Simulation summary

Q: What does r²SCAN give for CaCuMgVSe4 (Pnma)?
A: The ΔH_f is -1.2 eV per atom.

Q: What does r²SCAN+rVV10 give for Ni2·H2O (No. 7)?
A: The ΔH_f is -0.6 eV per atom.

Q: What does r²SCAN give for Sr5GeAs2 (No. 36) (spin-restricted)?
A: The ΔH_f is -1.1 eV per atom.

Task: estimate the r²SCAN+U result for manganese(III) fluoride (No. 19).
Answer: ΔH_f -2.7 eV per atom
Experimentally, MnF3 (C2/c) has a formation enthalpy of -1071 kJ/mol (298.15 K).